formula, space group, theory, volume per atom [A^3/atom]
CuZn6, "Fm-3m, #225", DFT (PBEsol), 15